Calculations on the (10-14) surface plane of BiInTe2 (space group R-3m, rhombohedral) (BiInTe2-terminated, with BiInTe2 beneath) with r2SCAN+rVV10 yield a mean in-plane tensile surface stress of 0.0 N/m.
Calculations on the (10-10) surface of Hf6CoGa2 (space group P-62m) (ending in Hf over Ga) with r2SCAN meta-GGA yield a mean in-plane tensile surface stress of 1.9 N/m.
Calculations on the (001) surface plane of wolframite-type MnMoO4 (O-terminated, with O beneath) with r2SCAN+U yield a mean in-plane tensile surface stress of -0.3 N/m.
Calculations on the (131) surface plane of TiNb2C3 (space group C2/m, monoclinic) (TiNb2C3-terminated, with TiNb2C3 beneath) with r2SCAN meta-GGA yield a mean in-plane tensile surface stress of 3.0 N/m.
With r2SCAN meta-GGA, we obtain for the (001) surface plane of TiCoAs (space group Pnma, orthorhombic) (Co-terminated, with As beneath) a mean in-plane tensile surface stress of 2.4 N/m.
With r2SCAN meta-GGA, we obtain for the (110) surface plane of Sc2SiS (space group Cmcm, orthorhombic) (Sc-terminated, with S, Sc and Si beneath) a mean in-plane tensile surface stress of 1.2 N/m.
With r2SCAN meta-GGA, we obtain for the (011) surface plane of PbZrO3 (space group Pbam, orthorhombic) (O-terminated, with O and O beneath) a mean in-plane tensile surface stress of -0.1 N/m.
With r2SCAN meta-GGA, we obtain for the (001) surface plane of RhCuGa2 (space group Cmme, orthorhombic) (terminated by a half-occupied layer of Cu, with Ga beneath) a mean in-plane tensile surface stress of 1.7 N/m.
With r2SCAN meta-GGA, we obtain for the (001) surface of Ba2AgMoO6 (space group C2/m) (ending in half a plane of Ag over O) a mean in-plane tensile surface stress of 0.3 N/m.
Calculations on the (010) surface of Hg2ZnS3 (space group Cmc21) (ending in S over Hg2ZnS2) with r2SCAN meta-GGA yield a mean in-plane tensile surface stress of 0.0 N/m.
With r2SCAN meta-GGA, we obtain for the (010) surface plane of ε-Cu3Sn (space group Cmcm, orthorhombic) (Sn-terminated, with Cu, 2 Cu, 2 Cu, Cu, Sn, Sn, Cu, 2 Cu, 2 Cu and Cu beneath) a mean in-plane tensile surface stress of 2.3 N/m.
Calculations on the (110) surface plane of La21Mn8Sn7C12 (space group Fm-3m, cubic) (terminated by 2 Sn, with 2 La and 5 La beneath) with r2SCAN meta-GGA yield a mean in-plane tensile surface stress of 0.5 N/m.
With r2SCAN meta-GGA, we obtain for the (100) surface plane of LaMg4Rh (space group Pmma, orthorhombic) (terminated by a half-occupied layer of Mg, with Mg and LaMgRh beneath) a mean in-plane tensile surface stress of 0.5 N/m.
With r2SCAN meta-GGA, we obtain for the (001) surface plane of CaPdSn (space group Pnma, orthorhombic) (Ca-terminated, with Pd beneath) a mean in-plane tensile surface stress of 1.0 N/m.
Calculations on the (10-11) surface plane of La6SbO12 (space group R-3, rhombohedral) (O-terminated, with LaO beneath) with r2SCAN meta-GGA yield a mean in-plane tensile surface stress of 0.2 N/m.
With r2SCAN+rVV10, we obtain for the (001) surface plane of SrSb2 (space group P21/m, monoclinic) (Sb-terminated, with Sr beneath) a mean in-plane tensile surface stress of -1.6 N/m.